DFT results

LDA run on ZnHgSeTe(11-20) slab in R3m, 4.3 Å thin film finished: ionization potential = 5.63 eV
PBE run on In4AsP3 in P-43m, Si substituting for P, 1 in 12 finished: calculated gap between filled and empty levels = 0.000 eV
PET-OMAD-S (machine-learned potential) run on auric oxide(010) slab in Fdd2, 9.7 Å thin film finished: surface energy = 1.39 J/m2
PBE+D3(BJ) run on MgLiAs(100) slab in P4/nmm, 11.8 Å thin film (remark: doubtful: it includes the strain energy of another functional's geometry) finished: surface energy = 1.12 J/m2
MACE-MPA-0+D3(BJ) (machine-learned potential) run on InScO3 in P3m1, (11-20) surface, 11.8 Å film finished: surface energy = 1.49 J/m2
PBEsol run on Li4SiGeO6 in Cm, (010) surface, 14.2 Å film finished: calculated smallest direct gap = 4.244 eV
PET-OMAD-S (machine-learned potential) run on δ-WN in P-6m2, (11-20) surface, 7.1 Å film finished: surface energy = 1.93 J/m2
RPBE run on ScYN2(010) slab in C2/m, 8.3 Å thin film finished: ionization potential = 2.30 eV
PBEsol run on MgZnTe2 in P3m1, neutral Zn vacancy, 36-atom cell, from the pure elements finished: formation energy = 2.58 eV
PET-OMAD-S (machine-learned potential) run on SrInAl2Sb in P3m1 finished: volume = 27.4 Å³/atom
LDA run on Hf4S3Se5, sheet finished: ionization potential = 5.89 eV
PBEsol run on VZrS8 in P422 finished: density of states within about 0.4 eV of the Fermi level = 0.292 states/eV per atom
r2SCAN+rVV10 run on PbSnO2 in Pmma finished: calculated smallest direct gap = 0.554 eV
r2SCAN run on SnZrO4 in I41/a finished: highest zone-centre vibration of the computed cell = 725.0 cm⁻¹
PET-MAD-S 1.6 (machine-learned potential) run on zinc-blende InP in F-43m, (110) surface, 16.6 Å film finished: surface energy = 0.72 J/m2 [measured: surface energy = 0.86 J/m² (single crystal, (110) face, indentation bend fracture)]
WC run on In2CTe(11-20) slab in R3m, 7.9 Å thin film finished: ionization potential = 4.78 eV
LDA run on Pb3InPd12 in Im-3m finished: volume = 15.9 Å³/atom
PBEsol run on BaMgGe in P4/nmm, (100) surface, 11.6 Å film finished: mean distance to the nearest neighbour = 2.959 Å, distance between the film's outermost nuclei = 9.431 Å, shortest distance between two atoms = 2.674 Å
PBE run on TiTa2Nb2N5 in C2/m finished: density of states within about 0.2 eV of the Fermi level = 0.349 states/eV per atom
rev-vdW-DF2 run on MoSeTe in P63mc, 2D sheet, 1-layer (remark: doubtful) finished: electron affinity = 4.39 eV
HSE06@PBE run on Ga2SeS in R3m, 2D sheet, 2 ML (remark: doubtful) finished: electron affinity = 3.42 eV
PBE run on manganese gallium nitride in Pm-3m finished: density of states within about 0.4 eV of the Fermi level = 0.671 states/eV per atom, spin polarisation near the Fermi level = -19.75 %, largest spin moment on one atom = 1.006 μB [measured: Mn3GaN (cubic, Pm-3m): ordered moment = 2.34 μB (for Mn, 4.2 K)]
PBE run on Mg4TeSe3 in P-43m finished: calculated band gap = 2.09 eV
PBEsol run on Li3Ga2AlO6 in C2/m, (010) surface, 8.6 Å film finished: ionization potential = 5.83 eV
r2SCAN run on CdAs in Pbca, (001) surface, 4.1 Å film (remark: doubtful: it includes the strain energy of another functional's geometry) finished: surface energy = 0.46 J/m2
LDA run on Rb2ZnNiCl6 in P-3m1 (remark: doubtful: it includes the strain energy of another functional's geometry) finished: formation energy = -1.50 eV/atom
PBE run on CoTiZrSi2 in I-4m2, Zr-site Hf (Hf_Zr), 1-in-5 replacement (remark: doubtful: it includes the strain energy of another functional's geometry) finished: substitution energy = 0.16 eV
HSE06+D3(BJ) run on In2AlGaS2Se2 in Pm (remark: doubtful: it includes the strain energy of another functional's geometry) finished: energy of mixing from InGaSSe and InAlSSe in the Pm structure = -10.51 meV/atom
PBE+U run on BST50 in P4mm, neutral missing Ti atom (v_Ti) (site 1 of 2), 30-atom host supercell finished: net spin moment of the cell = 3.997 μB, largest spin moment on one atom = 0.625 μB
PBE+D3(BJ) run on Al4AsP3 in P-43m finished: volume = 20.9 Å³/atom
PET-OMat-S (machine-learned potential) run on Zn3Ni4La2Ge3 in P6/mmm finished: formation energy = -0.43 eV/atom
PBE+D3(BJ) run on SnTiZr2N4Cl4 in Fmm2 finished: mean electronic relative permittivity = 6.149, long-wavelength refractive index (mean over directions) = 2.480